Computed values

| formula | space group | system | theory | remark | result |
|---|---|---|---|---|---|
| m-HfO2 (001) slab in vacuum (P21/c, 6 cation layers) | - | peroxide-type oxygen adsorption on both sides, 2 O per side per 26 Å² cell | one-shot HSE06 on r2SCAN+rVV10 orbitals and geometries | not checked against measurements; the k-mesh can miss a band edge | electron affinity measured from the bulk E_C to the mean of the two surface vacuum levels 3.88 eV |
| Al2La | Fd-3m | stoichiometric crystal | RPBE + transition-state theory with r2SCAN vibrations | the same calculation in r2SCAN missed its lab check on diffusion in compounds; a lower path may exist | Arrhenius activation energy of the mass-transport diffusion coefficient of complete formula units (not a tracer coefficient) at 300 °C 2.09 eV; base-10 logarithm of the diffusion coefficient for net transport of the compound as whole formula units, non-tracer, in cm²/s, at 100 °C -29.8; base-10 logarithm of the diffusion coefficient for net transport of the compound as whole formula units, non-tracer, in cm²/s, at 300 °C -20.0; base-10 logarithm of the diffusion coefficient for net transport of the compound as whole formula units, non-tracer, in cm²/s, at 400 °C -17.3 |
| gas-phase dissociative ionization e⁻ + SiCpH2 → SiH2 + Cp⁺ + 2 e⁻ | - | - | CCSD(T)//ωB97X-D3(BJ) | not checked against measurements | thermochemical onset at 0 K 10.44 eV |
| Ir(CH2CHCH2)(CO)2 on Ir(111) | - | - | optB88-vdW//rev-vdW-DF2 | the same calculation in rev-vdW-DF2 missed its lab check | formation energy relative to Ir(s), CH4(g), H2O(g) and H2(g) 4.29 eV |
| loss of one O atom from adsorbed MoO(C6H6) to the Mo(111) surface, leaving Mo(C6H6)* and O* | - | - | r2SCAN+rVV10//rev-vdW-DF2 | this method puts whole depositions too far uphill | reaction energy E_rxn, non-interacting separate adsorbates 0.01 eV |
| otherwise bare Si(001)-2×1 surface with a full top layer of Sb atoms | - | reaction Sn (adatom) + Sb (top layer) → Sn (top layer) + Sb (adatom) (an adatom's exchange into the top layer), periodic surface cell, 2.36 nm² | transition-state theory on rev-vdW-DF2//r2SCAN+rVV10 | not checked against measurements; a spin crossing wasn't calculated; the path was followed in a higher electronic state | decadic logarithm of the kinetic constant for passing over the barrier, k in s⁻¹, at 400 °C 5.1; decadic logarithm of the kinetic constant for passing over the barrier, k in s⁻¹, at 600 °C 6.8; decadic logarithm of the kinetic constant for passing over the barrier, k in s⁻¹, at 800 °C 7.9; decadic logarithm of the kinetic constant for passing over the barrier, k in s⁻¹, at 1000 °C 8.6 |
| reaction cod* + O* → cyclo[CH2CH2CHCHCH2CHCHCH]* + OH* on Rh(211) | - | cod: 1,5-cyclooctadiene | RPBE//rev-vdW-DF2 | - | activation energy relative to the separately adsorbed reactants 1.72 eV |
| Ta | P42/mnm | Co migration by the interstitial mechanism | PBEsol on r2SCAN geometries | not checked against measurements | solution energy at the highest saddle point, relative to bulk Co 2.34 eV |
| CH2CH* → CH2C* + H* on Al/Rh-terminated RhAl(110) | - | - | r2SCAN+rVV10//rev-vdW-DF2 | the same calculation in rev-vdW-DF2 missed its lab check | transition-state energy relative to the adsorbed reactant 0.53 eV |
| gas-phase reaction MoOF4 + Si(OH)(NH2)3 → MoO(OSi(NH2)3)F3 + HF | - | second reactant: a molecular model of a silanol on nitride; surface modeled: silicon nitride | transition-state theory with Eckart tunneling on PW6B95-D3(BJ)//ωB97X-D3(BJ) | not checked against measurements | log10 k_HPL at 100 °C (k in cm³/molecule/s) -15.5; log10 k_HPL at 200 °C (k in cm³/molecule/s) -15.5; log10 k_HPL at 300 °C (k in cm³/molecule/s) -15.5; log10 k_HPL at 400 °C (k in cm³/molecule/s) -15.5 |
| the reaction RuCl4* + Zn* → RuCl3* + ZnCl* on Ru(0001) | - | - | RPBE//rev-vdW-DF2 | this method puts whole depositions too far uphill | reaction energy E_rxn, non-interacting separate adsorbates 0.00 eV |
| Mn substituting for Al at the Σ3 (112)[1-10] symmetric tilt grain boundary in CsCl-type NiAl | - | solute coverage 4.98 atoms/nm² | r2SCAN + Landauer transport | this method missed its lab check on pure metals' clean boundaries; what a magnetic solute adds depends strongly on the functional; may not be converged | solute contribution to the specific grain boundary resistance 0.155 fΩ m²; area-normalized resistance 0.445 fΩ m²; mean probability of electron backscattering at the interface 31.8 %; Landauer conductance divided by cross-sectional area 0.7138 ×10¹⁵ S/m² |